Calculated properties

MgAg2SiS4 in P-42m by r²SCAN -> harmonic average of the effective mass of holes over crystal directions 1.125 m_0